Computed values

According to r²SCAN, calcium nickel iridium antimonide (Ca₂Ni₄IrSb₃) (P4̄m2, #115) has a magnetisation of 0.073 T and a spin polarisation at Fermi level of -20 %. According to r²SCAN, Sc12Co6Cu (Im-3) has a magnetisation of 0.036 T and a spin polarisation at Fermi level of 28 %. At the r2SCAN+U level, α-Li₃V₂(PO₄)₃ shows a magnetisation of 0.21 T. According to r²SCAN, europium yttrium sulfide (EuY₂S₃) (P3̄m1, #164) has a magnetisation of 0.61 T and a spin polarisation at Fermi level of 11 %.